According to DFT-HSE06, Cs2Mg(TeO3)2 (R-3m) has a calculated E<sub>g</sub> of 5.06 eV. According to DFT-HSE06, K2ZnPF (P63/mmc) has a calculated E<sub>g</sub> of 2.08 eV.